With r2SCAN, we obtain for a thin (100)-oriented layer of CaCo2Si2 (ca. 10 Å thick, outermost cobalt exchanged for nickel) a density of states within about 0.2 eV of the Fermi level of 0.561 states/eV per atom.
With PET-OMat-S (machine-learned potential), we obtain for a neutral vacancy on the B sublattice (site 1 of 3) in Ti2B3 in Cmcm (B-rich limit, 50-atom supercell) a defect formation energy of 3.12 eV.
Calculations on Pt at the Ni position in ScTiNi2 in P4/mmm (doped with 25% platinum) with r2SCAN yield a lattice constant a of 3.055 Å, a lattice constant c of 6.519 Å, a mean distance from the doped site to its 13 nearest neighbours of 2.854 Å and a change in volume per atom of 4.378 %.
Calculations on Zr at the Nb position (12-fold site) in Nb5Se4 in I4/m (on 1 of 15 sublattice sites) with MS-B86bl yield a density of states within about 0.4 eV of the Fermi level of 0.541 states/eV per atom.
Calculations on magnesium silicide in P-62m with r2SCAN yield a lattice constant a of 7.024 Å and a lattice constant c of 4.098 Å.
Calculations on Ge at the Sb position (7-fold site) in BaSbH in P1 (on 1 of 12 sublattice sites) with N12 (remark: doubtful) yield a net spin moment of the cell of 0.497 μB and a largest spin moment on one atom of 0.097 μB.
Calculations on Sb at the S position (site 2 of 7) in Ta3WS7Se in Cm (on 1 of 21 sublattice sites) with r2SCAN (remark: doubtful: it includes the strain energy of another functional's geometry) yield a substitution energy of 2.70 eV.
Calculations on neutral antisite W on the Ru sublattice (site 2 of 2) in VWRu6 in P-6m2 (24-atom cell, chemical potentials of the pure elements) with AM05 (remark: doubtful: it includes the strain energy of another functional's geometry) yield a defect formation energy of 0.17 eV.
Calculations on IrPt8 in I4/mmm with optB88-vdW yield a density of states within about 0.2 eV of the Fermi level of 1.886 states/eV per atom.
With LDA, we obtain for Sn at the In position in Mg2Ag2In in P4/mbm (on 1 of 6 sublattice sites) (remark: doubtful) a density of states within about 0.4 eV of the Fermi level of 0.277 states/eV per atom.
Calculations on La at the Ba position in BaCd2 in Imma (on 1 of 8 sublattice sites) with HSE06 yield a substitution energy of 0.05 eV.
Calculations on Mn substituting for Li (12-fold site) in Li8PtO6 in R-3 (6.25% Mn) with DD-r2SCANH yield a theoretical widest gap near the Fermi level of 4.367 eV, a theoretical gap between filled and empty levels of 4.367 eV, a net spin moment of the cell of 4 μB and a largest spin moment on one atom of 3.447 μB.
Calculations on VNi5 in C2/m with r2SCAN yield a volume of 10.7 Å³/atom.
With HSE03, we obtain for Sn4GeSe10 in C2/m a theoretical smallest direct gap of 0.992 eV.
With r2SCAN, we obtain for ScNbPd6 in P4/mmm a lattice constant a of 3.947 Å and a lattice constant c of 7.931 Å.
Calculations on Ca4MoW2SeO16 in P2 with HSE06 (remark: doubtful: it includes the strain energy of another functional's geometry) yield an energy of mixing from Ca2MoWO8 and Ca2WSeO8 in the P2/c structure of -0.297 meV/atom.
Calculations on HfTi2S6 in C2/m with rev-vdW-DF2 yield a volume of 19.9 Å³/atom.
Calculations on the (10-10) surface of potassium hexachloroniobate(IV) in P-3m1 (11.9 Å thick film) with PBEsol yield a work function of 3.61 eV.
Calculations on Cd at the Al position (3-fold site) in π-phase Mg3FeAl9Si5 (on 1 of 18 sublattice sites) with PET-OMat-S (machine-learned potential) yield a substitution energy of 1.02 eV.
With r2SCAN, we obtain for P at the S position (site 1 of 2) in HgZnS2 in Pna21 (on 1 of 16 sublattice sites) a lattice constant a of 6.862 Å, a lattice constant b of 7.990 Å, a lattice constant c of 6.572 Å, a mean distance from the doped site to its 4 nearest neighbours of 2.377 Å and a change in volume per atom of 0.001 %.
Calculations on CoPd3Se6 in R-3 with PET-OMat-S (machine-learned potential) yield an energy of formation of -0.28 eV/atom.
With LDA, we obtain for LiVF6(100) in C2/m (11.3 Å thick film) a theoretical band gap of 2.79 eV.
With HSEsol, we obtain for CoCu7(010) in P21/m (3.7 Å thick film) a density of states within about 0.2 eV of the Fermi level of 0.225 states/eV per atom.
Calculations on Y3GaAl3N7 in Cm with r2SCAN yield a volume of 13.5 Å³/atom.
With PBEsol+DMFT, we obtain for IrMoO5 in Amm2 a largest lasting moment of a d shell in the paramagnet of 0.032 μB and a largest instantaneous moment of a d shell of 1.583 μB.
With HISS, we obtain for RbCdInCl6 in P312 a theoretical band gap of 5.70 eV.
With MACE-MPA-0 (machine-learned potential), we obtain for Al5InN5As in Cm a longitudinal speed of sound in a polycrystal of 7.711 km/s, a transverse speed of sound in a polycrystal of 4.133 km/s and an elastic Debye temperature of 584.5 K.
Calculations on the (110) surface of V5RhPt4 in P4/mmm (5.7 Å film) with HSE12s yield a density of states within about 0.2 eV of the Fermi level of 0.780 states/eV per atom.
With mBEEF, we obtain for SrPt2As2(001) in P21/c (13.3 Å thick film) (remark: doubtful: it includes the strain energy of another functional's geometry) a surface energy of 0.65 J/m2.
Calculations on FeCr2Se4 in C2/m with mBEEF yield a density of states within about 0.2 eV of the Fermi level of 0.272 states/eV per atom, a spin polarisation near the Fermi level of 81.67 % and a largest spin moment on one atom of 3.163 μB. When FeCr2Se4 (C2/m) is measured, the ordered moment is 3.4 μB (monoclinic, for Fe, neutron diffraction).
With BEEF-vdW, we obtain for Y3O in R-3c a density of states within about 0.4 eV of the Fermi level of 1.087 states/eV per atom.
With LDA, we obtain for P at the Sb position (next to 1 Al and 3 In) in InAlAsSb in Pm (on 1 of 6 sublattice sites) a theoretical widest gap near the Fermi level of 0.403 eV and a theoretical gap between filled and empty levels of 0.403 eV.